crystal & system & functional & remark & reaction energy at infinite separation of the adsorbed species [eV] \\
\hline
H transfer from adsorbed HCOOH to adsorbed acac, giving Hacac* + HCOO*, on Ru(10$\bar{1}$1) & Hacac: acetylacetone (enol), acac: acetylacetonate & r²SCAN+rVV10//rev-vdW-DF2 & not checked against measurements & -0.06 \\